Calculated properties

At the ωB97M-V//r2SCAN+rVV10 level, the reaction O-H* + Hf(NO3)4 → O-Hf(NO3)3* + HNO3 at a full inhibitor layer of butanethiol (bound by BuSH + OH* → C4H9S* + H2O; 3.3 per nm²), less one molecule per cell, on non-crystalline HfO₂ with 6.7 surface OH groups per square nanometer (slab cell with a surface area of 1.19 nm²) (remark: not checked against measurements; a higher saddle may lie on the way; an unconfirmed saddle; one patch of a glass that a learned potential made) shows an ETS − E(separated reactants) of -1.39 eV, a reaction barrier from the adsorbed state of 0.41 eV and a ΔE‡ shift of the TS level by the inhibitor (inhibited − uninhibited, best site on each) of 0.26 eV.